Simulation summary

According to HISS, In4AsN3 (Pm-3m) has a density of states within about 0.4 eV of the Fermi energy of 0.119 states/eV per atom and a highest Gamma-point phonon wavenumber of the calculated cell of 358.3 cm-1.

According to AM05, YScAg3 (Cmcm) has a density of states within about 0.4 eV of the Fermi energy of 0.716 states/eV per atom.

According to DFT-HSE06, HfIr (Cmmm) has a density of states within about 0.4 eV of the Fermi energy of 0.360 states/eV per atom and a highest Gamma-point phonon wavenumber of the calculated cell of 187.6 cm-1.

At the DFT-HSE06 level, Zr6CN5 (R32) shows a density of states within about 0.4 eV of the Fermi energy of 0.464 states/eV per atom.

At the DFT-HSE06 level, Nb4Pt (C2/m) shows a density of states within about 0.4 eV of the Fermi energy of 0.652 states/eV per atom.

At the WC level, Mo2WAl9 (Fmmm) shows a density of states within about 0.4 eV of the Fermi energy of 0.459 states/eV per atom.

At the DFT-HSE06 level, LiLaCoCu (C2) shows a density of states within about 0.4 eV of the Fermi energy of 0.350 states/eV per atom.

According to OFR2, Zn4OTe2S (P-42m) has a density of states within about 0.4 eV of the Fermi energy of 0.132 states/eV per atom and a ΔH_mix relative to Zn4OS3 (P-43m) and Zn4OTe3 (P-43m) of 41.42 meV per atom.

According to DFT-HSE06, Ni3PdSi8 (Pm-3m) has a density of states within about 0.4 eV of the Fermi energy of 0.226 states/eV per atom and a ΔH_mix relative to NiSi2 (Fm-3m) and PdSi2 (Fm-3m) of 16.36 meV per atom.

According to DFT-r2SCAN, Ni3PtN (Pm-3m) has a density of states within about 0.4 eV of the Fermi energy of 1.243 states/eV per atom.

At the AM05 level, TiIr4 (I4/m) shows a density of states within about 0.4 eV of the Fermi energy of 0.717 states/eV per atom.

At the DFT-PBEsol level, NbMoPt6Zn4 (I4/mmm) shows a density of states within about 0.4 eV of the Fermi energy of 0.418 states/eV per atom, a polycrystalline shear modulus in the Voigt-Reuss-Hill approximation of 93.50 GPa, a modulus of elasticity (Hill average) of 245.6 GPa, a highest Gamma-point phonon wavenumber of the calculated cell of 224.8 cm-1, a ΔH_mix relative to MoPt3Zn2 (P4/mmm) and NbPt3Zn2 (P4/mmm) of -9.370 meV per atom and an isotropic Poisson ratio (VRH) of 0.314.

According to DFT (LDA), TiAuInGa (Pmmm) has a density of states within about 0.4 eV of the Fermi energy of 0.524 states/eV per atom.

According to HISS, LuMg5Pd3Zn3 (Imm2) has a density of states within about 0.4 eV of the Fermi energy of 0.299 states/eV per atom.

According to MVS, 4Hb-TaS2 (P63/mmc) has a density of states within about 0.4 eV of the Fermi energy of 0.502 states/eV per atom.

At the SCAN level, Pb2Ge3Si3 (Amm2) shows a density of states within about 0.4 eV of the Fermi energy of 0.070 states/eV per atom.

At the vdW-DF-cx level, InNiO2 (C2/m) shows a density of states within about 0.4 eV of the Fermi energy of 0.571 states/eV per atom, a spin polarization near the Fermi level of 49.69 % and a max. atomic spin moment m_s of 0.666 Bohr magnetons.

At the DFT-PBEsol level, CrRu2Sn (R-3m) shows a density of states within about 0.4 eV of the Fermi energy of 0.517 states/eV per atom and a max. atomic spin moment m_s of 2.329 Bohr magnetons.

According to DFT-PBEsol, ordered Ta0.5Nb0.5W5 (P-1) has a density of states within about 0.4 eV of the Fermi energy of 0.405 states/eV per atom, a polycrystalline shear modulus in the Voigt-Reuss-Hill approximation of 141.4 GPa, a modulus of elasticity (Hill average) of 366.7 GPa, a highest Gamma-point phonon wavenumber of the calculated cell of 253.4 cm-1, a ΔH_mix relative to TaW5 (C2/m) and NbW5 (C2/m) of 0.100 meV per atom and an isotropic Poisson ratio (VRH) of 0.297.

According to DFT (LDA), NbZr5N6 (P4/mmm) has a density of states within about 0.4 eV of the Fermi energy of 0.345 states/eV per atom.

At the DFT-HSE06 level, La3YSc4Sb4 (I4mm) (+3.6% shear strain between [001] and [100]) shows a density of states within about 0.4 eV of the Fermi energy of 0.683 states/eV per atom, an elastic strain energy of 4.122 meV per atom and a shearing stress of 1.326 GPa.

At the MS0 level, MgY2Al (Immm) shows a density of states within about 0.4 eV of the Fermi energy of 0.532 states/eV per atom.

According to AM05, Ni2VSi3 (P-4m2) has a density of states within about 0.4 eV of the Fermi energy of 0.654 states/eV per atom.

According to DFT (LDA), ordered Ca3Mg0.5Cd1.5Ga (I4mm) has a density of states within about 0.4 eV of the Fermi energy of 0.608 states/eV per atom.

According to rSCAN, ZrNbRuN3 (P6322) has a density of states within about 0.4 eV of the Fermi energy of 0.525 states/eV per atom.

At the DFT-PBEsol level, La6P2Se3S (C2) shows a density of states within about 0.4 eV of the Fermi energy of 0.465 states/eV per atom.

According to optB88-vdW, Ca4Cd (P-1) has a density of states within about 0.4 eV of the Fermi energy of 1.021 states/eV per atom.

At the r2SCAN+rVV10 level, Co2Pt (P-3m1) shows a density of states within about 0.4 eV of the Fermi energy of 0.842 states/eV per atom, a spin polarization near the Fermi level of -65.23 % and a max. atomic spin moment m_s of 2.015 Bohr magnetons.

According to DFT (LDA), A15 Nb3Ir has a density of states within about 0.4 eV of the Fermi energy of 0.770 states/eV per atom.

According to DFT-HSE06, WCo3Al2 (P4/mmm) has a density of states within about 0.4 eV of the Fermi energy of 0.194 states/eV per atom.

According to DFT-PBEsol, LaYZnGa (Imm2) has a density of states within about 0.4 eV of the Fermi energy of 0.793 states/eV per atom and a highest Gamma-point phonon wavenumber of the calculated cell of 163.7 cm-1.

At the DFT-r2SCAN level, CaMg3Ge8 (R-3m) shows a density of states within about 0.4 eV of the Fermi energy of 0.183 states/eV per atom.